Simulation summary

La2FeS4 in P21/m was studied in r2SCAN+rVV10, where its volume equals 22.8 Å³ per atom.
Cs$_{2}$FeS$_{4}$V in F222 was studied in r2SCAN+rVV10, where its volume equals 31.1 Å³ per atom.
CuPI5 in P3 was studied in HSE06+D3, where its volume equals 35.5 Å³ per atom.
Co4RhPt3 in Pmm2 was studied in r²SCAN, where its volume equals 13.1 Å³ per atom.